Computed values

Q: What does PBEsol give for Ag at the Fe position (Ag_Fe) in α-FeBiO3 (1 in 8)?
A: The net spin moment of the cell is 3 μB and the largest spin moment on one atom is 3.541 μB.

Q: What does r2SCAN+rVV10 give for the neutral Cd vacancy (V_Cd) in cubic CdCsCl3 (40-atom cell) (remark: doubtful: the moment doesn't fit the electron count, so bands are partly filled on this k-mesh)?
A: The net spin moment of the cell is 0.606 μB and the largest spin moment on one atom is 0.032 μB.

Task: estimate the PBEsol result for a neutral Hg-on-S antisite (Hg_S) (site 5 of 6) in trigonal ZnHgCd4S6 (#156) (36-atom cell) (remark: doubtful: the moment doesn't fit the electron count, so bands are partly filled on this k-mesh).
Answer: net spin moment of the cell 1.127 μB and largest spin moment on one atom 0.106 μB

Q: What does optPBE-vdW give for N substituting for O in Li2CuO2 (C2/m) (1 in 12) (remark: doubtful: the moment doesn't fit the electron count, so bands are partly filled on this k-mesh)?
A: The net spin moment of the cell is 4.252 μB and the largest spin moment on one atom is 0.547 μB.

Q: What does HSE06 give for the neutral Sn vacancy (V_Sn) in rhombohedral Sn2Co2CuAg3 (#166) (32-atom cell) (remark: doubtful)?
A: The net spin moment of the cell is 14.92 μB.

Task: estimate the PBEsol+SOC result for P at the In position (P_In) in wolframite-type VInO4 (#13) (1 in 4).
Answer: net spin moment of the cell 1.998 μB, largest spin moment on one atom 1.572 μB and largest orbital moment on one atom, in size 0.046 μB

Task: estimate the r2SCAN result for Y at the Ba position (Y_Ba) in tetragonal BaO (#136) (1 in 16) (remark: doubtful).
Answer: net spin moment of the cell 0.250 μB and largest spin moment on one atom 0.006 μB

Q: What does r2SCAN give for Sb at the Zn position (Sb_Zn) (next to 4 Te) in tetragonal ordered ZnS0.2Se0.4Te0.4 (#119) (1 in 15)?
A: The net spin moment of the cell is 1 μB and the largest spin moment on one atom is 0.321 μB.